Simulation summary

* chalcopyrite GaAgSe2 [I-42d, no. 122], at 1.5 GPa: DFT (PBEsol) a-axis lattice constant 5.888 Å, c-axis lattice parameter 11.04 Å, ρ_calc 5.824 g/cm³, mean NN distance 2.460 Å, average nearest-neighbor distance at the 4-coordinate Ga site 2.420 Å; vs expt.: GaAgSe2 (chalcopyrite, I-42d) at ambient pressure: a = 5.985, c = 10.9 Å (298 K), density 5.84 g/cm³ (X-ray)